Simulation summary

NaInGe (No. 216), Vac(In)⁰ defect, supercell size: 24 atoms / HSE06 / density of states within about 0.4 eV of the Fermi level 0.221 states/eV per atom
CdHgZn2Se4 (No. 6) / PBEsol / mean distance from Se to its 4 nearest neighbours 2.549 Å
Pt2GeSi2 (No. 11), (0 1 0) facet, 7.2 Å thick / r2SCAN / work function 4.73 eV
IrInO4 (I41md), (110) surface, 7.0 Å film / PBEsol / density of states within about 0.2 eV of the Fermi level 0.713 states/eV per atom